Relaxed structures from a DFT study of these cases:
- (cyclopentadienyl)tris(dimethylamido)hafnium adsorbed on Si(100)-(2×1), with one Cl on each dimer atom
- the reaction Cl* + HfCp(NMe2)3 → NMe2* + Hf(C5H5)Cl(NMe2)2 (HfCp(NMe2)3 = (cyclopentadienyl)tris(dimethylamido)hafnium) on Si(100)-(2×1), with one Cl on each dimer atom

They can include metastable forms and reference structures, such as a clean host or a free molecule. Learned potentials proposed many of the starting structures, and made any amorphous part.

A slab (C11Cl8H39HfN3Si56), relaxed in r2SCAN+rVV10 with the first 32 atoms held:
118
Lattice="10.8715 0 0 0 10.8715 0 0 0 32.5" pbc="T T F"
H 0.805 0.805 6.004
H 6.24 0.804 6
H 1.913 1.913 6.004
H 7.35 1.914 6
H 3.523 3.523 6.004
H 8.958 3.522 6
H 4.63 4.63 6.004
H 10.068 4.632 6
H 0.804 6.24 6
H 6.241 6.241 6.004
H 1.914 7.35 6
H 7.348 7.348 6.004
H 3.522 8.958 6
H 8.959 8.959 6.004
H 4.632 10.068 6
H 10.066 10.066 6.004
Si 0 0 6.927
Si 5.436 0 6.927
Si 2.718 2.718 6.927
Si 8.154 2.718 6.927
Si 0 5.436 6.927
Si 5.436 5.436 6.927
Si 2.718 8.154 6.927
Si 8.154 8.154 6.927
Si 4.077 1.359 8.286
Si 9.513 1.359 8.286
Si 1.359 4.077 8.286
Si 6.795 4.077 8.286
Si 4.077 6.795 8.286
Si 9.513 6.795 8.286
Si 1.359 9.513 8.286
Si 6.795 9.513 8.286
Si 8.132 0.021 9.643
Si 5.457 2.696 9.643
Si 10.849 2.74 9.642
Si 8.175 5.414 9.641
Si 2.696 5.458 9.643
Si 0.021 8.132 9.643
Si 5.414 8.175 9.642
Si 2.74 10.85 9.641
Si 1.358 1.358 10.919
Si 4.077 4.078 10.922
Si 6.796 6.794 10.922
Si 9.512 9.511 10.925
Si 6.795 1.358 11.077
Si 9.511 4.077 11.076
Si 1.359 6.795 11.078
Si 4.077 9.514 11.075
Si 0.002 0 12.243
Si 2.715 2.718 12.24
Si 5.438 5.437 12.244
Si 8.153 8.151 12.248
Si 5.436 -0.001 12.473
Si 8.153 2.719 12.474
Si 10.868 5.435 12.473
Si 2.72 8.155 12.472
Si 9.581 1.296 13.722
Si 4.01 1.426 13.718
Si 1.422 4.011 13.72
Si 6.727 4.142 13.727
Si 4.146 6.734 13.722
Si 9.445 6.856 13.73
Si 6.856 9.443 13.727
Si 1.295 9.577 13.724
Si 2.217 0.504 14.933
Si 0.507 2.214 14.939
Si 4.922 3.225 14.932
Si 3.216 4.94 14.926
Si 7.647 5.935 14.945
Si 5.939 7.649 14.95
Si 10.369 8.655 14.936
Si 8.661 10.365 14.923
Cl 2.728 -0.001 16.866
Cl 0.019 2.709 16.879
Cl 5.376 2.729 16.88
Cl 8.128 5.418 16.88
Cl 2.709 5.464 16.852
Cl 5.46 8.149 16.887
Cl 10.853 8.172 16.879
Cl 8.183 10.87 16.864
H 5.62 0.265 18.262
H 7.639 2.32 18.709
H 5.234 4.872 18.782
H 3.191 3.393 18.931
H 9.204 1.718 19.288
H 8.865 3.458 19.268
C 5.548 10.847 19.3
C 8.418 2.47 19.464
H 3.391 0.299 19.745
C 5.484 4.584 19.814
H 7.633 10.242 19.808
H 6.571 4.57 19.908
C 3.478 3.317 19.991
C 6.605 10.369 20.111
C 4.367 10.862 20.083
N 4.918 3.295 20.167
H 3.013 2.419 20.401
H 3.032 4.179 20.509
H 5.096 5.383 20.467
N 7.876 2.392 20.803
Hf 5.962 1.749 21.041
C 6.079 10.106 21.398
C 4.695 10.407 21.377
H 9.722 1.892 21.71
H 9.348 3.62 21.685
C 8.901 2.621 21.797
H 6.642 9.744 22.246
H 4.012 10.318 22.208
H 5.945 4.087 22.599
H 8.482 2.543 22.801
N 5.74 2.031 23.049
C 5.75 3.431 23.451
H 5.536 0.134 23.928
H 4.788 3.733 23.891
C 5.531 1.188 24.201
H 6.53 3.621 24.203
H 4.572 1.408 24.696
H 6.319 1.342 24.954
